We ran scalar-relativistic CCSD(T) on the molybdenum–cesium neutral-atom pair in isolation (lowest-energy state found, with respect to the isolated atoms) (remark: not checked against measurements) and found that its energy relative to the separated atoms at R = 0.8 Å is 658.9 eV, its energy relative to the separated atoms at R = 0.9 Å is 422.7 eV, its energy relative to the separated atoms at R = 1 Å is 279.5 eV, its energy relative to the separated atoms at R = 1.1 Å is 187.1 eV, its energy relative to the separated atoms at R = 1.2 Å is 126.1 eV and its energy relative to the separated atoms at R = 1.3 Å is 85.77 eV. We ran r2SCAN on strontium titanate (Pm-3m, No. 221) (cubic perovskite lattice, sheared along [100] on the (001) plane, other strains unconstrained) (remark: in r2SCAN the structure is unstable, or nearly so, even before it's strained) and found that its shear-induced dilatation at 21% shear strain is 1.3 %, its shear-induced dilatation at 24.5% shear strain is 2.1 %, its shear-induced dilatation at 28% shear strain is 3.2 %, its shear-induced dilatation at 31.5% shear strain is 4.7 % and its shear-induced dilatation at 35% shear strain is 6.6 %. When gaseous SiI(OMe)3 (name: iodotrimethoxysilane) is calculated with B2GP-PLYP-D3(BJ)//ωB97X-D3(BJ) (remark: not checked against measurements), the IE_v is 9.50 eV and the IP_ad is 8.89 eV. We ran PBE0-D3(BJ) on gaseous WCl6 and found that its r(W-Cl) between the central atom and the ligand is 2.282 Å, its intrinsic atomic orbital (IAO) charge of the central W atom is 1.34 e and its Q_Bader of the central W is 2.61 e.